Within r2SCAN, Mg4Ga3 [P-3] is found to have a volumetric mass density of 3.73 g/cm^3.
Within r2SCAN, CaTiGe2O7 [No. 5] is found to have a volumetric mass density of 4.21 g/cm^3.
Within r2SCAN, Ce6Mg23As [No. 225] is found to have a volumetric mass density of 3.17 g/cm^3.
Within r2SCAN+rVV10, Bi(AsF6)F2 [No. 11] is found to have a volumetric mass density of 5.33 g/cm^3.
Within r2SCAN+rVV10, BaCaGeSe4 [No. 11] is found to have a volumetric mass density of 4.73 g/cm^3.
Within r2SCAN, Ni5Pt4 [No. 139] is found to have a volumetric mass density of 15.4 g/cm^3.
PuGa4 [No. 74] was studied in r2SCAN, where its volumetric mass density equals 9.21 g/cm^3.
Within r2SCAN+U, AgMn(PO4)2 [No. 12] (remark: elastically unstable) is found to have a volumetric mass density of 4.23 g/cm^3.
Ba2Ta6O15(TeO3)2 [C2/m] was studied in r2SCAN, where its volumetric mass density equals 7.12 g/cm^3.
Ce11O20 [No. 2] was studied in r2SCAN+U, where its volumetric mass density equals 6.73 g/cm^3.
Within r2SCAN, Sc12RuIn3 [No. 123] is found to have a volumetric mass density of 4.57 g/cm^3.
InGaSn4 [Immm] was studied in r2SCAN (remark: elastically unstable), where its volumetric mass density equals 7.02 g/cm^3.
Within r2SCAN, SrPt2GeSb [No. 11] (remark: elastically unstable) is found to have a volumetric mass density of 10.4 g/cm^3.
Ca3Ir2Ge3 [No. 63] was studied in r2SCAN, where its volumetric mass density equals 7.14 g/cm^3.
Sr2O(SO4) [No. 12] was studied in r2SCAN (remark: elastically unstable), where its volumetric mass density equals 3.87 g/cm^3.
Zr2CoGa3 [No. 8] was studied in r2SCAN, where its volumetric mass density equals 7.49 g/cm^3.